Calculations on the (100) surface of VCr2Mn (I4/mmm) (10.0 Å film) with hybrid DFT (HSE06) yield a theoretical band gap of 0.00 eV.